DFT results

rev-vdW-DF2 run on a-SiO₂ surface at a coverage of 4.1 OH/nm², band of the rock of CH3 bonded to O (6 modes per cell) at the reacting site after the step O-H* + Si(nPr)(OMe)3 → O-Si(OMe)3* + C3H8, 1.5 nm² supercell (remark: not checked against measurements; one small patch, and a learned potential made the glass; the product may have lower forms) finished: infrared intensity (per cell, field normal to the surface) = 19 km/mol
DFT-PBEsol run on aminated monoclinic HfO2(001), with 3.8 bridging NH2 and 3.8 bridging OH per nm², band of the antisymmetric N-H stretch of weakly hydrogen-bonded NH2 bonded to two Hf (2 modes per cell) at the reacting site after the step N-H* + HfCl4 → N-HfCl3* + HCl, 1.1 nm² cell (remark: not checked against measurements; the product may have lower forms; rough, from few k-points) finished: infrared intensity (per cell, summed over both in-plane directions) = 93 km/mol
r²SCAN+rVV10 run on β-Si3N4(0001) with 6.0 NH2 and 6.0 NH per nm², band of the N-H stretch of hydrogen-bonded NH2 bonded to Hf and Si (one mode per cell) at the reacting site after the step N-H* + HfCl4 → N-HfCl3* + HCl, 1.5 nm² cell (remark: not checked against measurements; the product may have lower forms) finished: infrared intensity (per cell, field normal to the surface) = 30 km/mol
r²SCAN+rVV10 run on clean Ir(111), band of the Ir-Si stretch of Si bonded to three C and Ir (mixed with the skeletal bend at Si bonded to three C and Ir; one mode per cell) at the reacting site before the step SiMe3* → SiMe2* + Me* (earlier: SiMe3(NMe2) dissociates at its bond to NMe2), 1.0 nm² supercell (remark: not checked against measurements) finished: infrared intensity (per cell, field normal to the surface) = 5.7 km/mol
r²SCAN+rVV10 run on a-InGaZnO₄ surface at a coverage of 6.9 OH/nm², band of the bend of OH bonded to Ga (mixed with the bend of OH bonded to two Zn; one mode per cell) at the reacting site before the step O-H* + O-SiH2(NEt2)* → (O)2SiH2* + HNEt2 (earlier: SiH2(NEt2)2 binds at O-H and loses NEt2 as HNEt2), 1.2 nm² supercell (remark: not checked against measurements; one small patch, and a learned potential made the glass) finished: infrared intensity (per cell, field normal to the surface) = 5.6 km/mol
DFT-PBEsol run on 2×1 reconstruction of clean Si₀.₇₅Ge₀.₂₅(001), band of the Si-P stretch of PH2 bonded to Si (mixed with the motion of the slab's own bonds; one mode per cell) at the reacting site after the step PH3(g) → PH2* + H* (at the two atoms of one dimer (bare Si and bare Si)), 2.4 nm² supercell (remark: not checked against measurements; the product may have lower forms) finished: infrared intensity (per cell, field normal to the surface) = 2.3 km/mol
r²SCAN+rVV10 run on slab of Si(001) with an otherwise unterminated 2×1 surface, band of the Si-H stretch of SiH bonded to Ge and two Si (one mode per cell) at the reacting site after the step SiH2* → SiH* + H* (bridging neighbouring atoms of two dimers in one row (Ge and Ge)), 2.4 nm² supercell (remark: not checked against measurements; the product may have lower forms) finished: infrared intensity (per cell, field normal to the surface) = 10 km/mol
rev-vdW-DF2 run on clean Mo(110), band of the antisymmetric deformation of CH3 bonded to Mo and Si (mixed with the umbrella of CH3 bonded to Mo and Si; the lower in wavenumber of 2 such; one mode per cell) at the reacting site after the step SiHMe3 → SiMe3* + H*, 1.1 nm² supercell (remark: not checked against measurements; the product may have lower forms) finished: infrared intensity (per cell, field normal to the surface) = 0.0 km/mol
r²SCAN+rVV10 run on clean Ru(0001), band of the symmetric Ru-Si stretch of Si bonded to two C and three Ru (mixed with the motion of the slab's own bonds; one mode per cell) at the reacting site after the step SiMe3* → SiMe2* + Me* (earlier: SiMe3(NMe2) dissociates at its bond to NMe2), 1.0 nm² supercell (remark: not checked against measurements; the product may have lower forms) finished: infrared intensity (per cell, field normal to the surface) = 1.6 km/mol
r²SCAN+rVV10 run on clean Rh(111), band of the symmetric B-F stretch of F bonded to B (one mode per cell) at the reacting site before the step F* + BF2* → BF3 (earlier: BF3 dissociates at its bond to F), 1.0 nm² supercell (remark: not checked against measurements) finished: infrared intensity (per cell, field normal to the surface) = 130 km/mol
r²SCAN+rVV10 run on hydroxylated (0001) surface of α-Al₂O₃ at a bridging OH coverage of 15.3 nm⁻², band of the bend of OH bonded to Mo (one mode per cell) at the reacting site after the step O-MoCl4* + H2O → O-MoCl3(OH)* + HCl (earlier: MoCl5 binds at O-H and loses Cl as HCl), 1.4 nm² supercell (remark: not checked against measurements; the product may have lower forms) finished: infrared intensity (per cell, field normal to the surface) = 2.3 km/mol